When Sn3As4 (tin arsenide) [I-43d] is calculated with LDA (remark: doubtful: it includes the strain energy of another functional's geometry), the E_f is 0.1 eV atom⁻¹.

We ran MACE-MPA-0 (machine-learned potential) on CsB3S5 [P1] and found that its E_f is -0.7 eV atom⁻¹.

We ran r2SCAN on RuCoNiAl3 [P4mm] and found that its E_f is -0.7 eV atom⁻¹.

When Sn3PtS3Se5 [P3m1] is calculated with r2SCAN (remark: doubtful: it includes the strain energy of another functional's geometry), the E_f is -0.4 eV atom⁻¹.

We ran vdW-DF2 on Na2YInO4 [P2/m] and found that its E_f is -2.5 eV atom⁻¹.

We ran PBEsol+D3(BJ) on SrCuAsF [P4/nmm] (remark: doubtful: it includes the strain energy of another functional's geometry) and found that its E_f is -1.8 eV atom⁻¹.

We ran RPA@r2SCAN on Cu3As (copper arsenide) [Pm-3m] and found that its E_f is 0.4 eV atom⁻¹. In the lab, Cu3As (phase not stated) shows a formation enthalpy of -2.8 kcal/mol (298 K).

When Zr5Te (zirconium telluride) [C2/m] is calculated with HSE06 (remark: doubtful: it relaxed to a cell whose proportions differ from the given one's by over 8%), the E_f is -0.3 eV atom⁻¹.

When BaLa2ZnO5 (barium lanthanum zinc oxide) [I4/mcm] is calculated with PBEsol+D3(BJ) (remark: doubtful: it includes the strain energy of another functional's geometry), the E_f is -3.0 eV atom⁻¹.

When Cs3Bi3Se5S [Cm] is calculated with r2SCAN+D4 (remark: doubtful: it includes the strain energy of another functional's geometry), the E_f is -0.9 eV atom⁻¹.

We ran rMS-RPBEl on the Mo-Ru-Ni-Al compound MoRuNiAl [F-43m] and found that its E_f is -0.2 eV atom⁻¹.

We ran PBEsol on CsCO3 [R-3c] and found that its E_f is -1.4 eV atom⁻¹.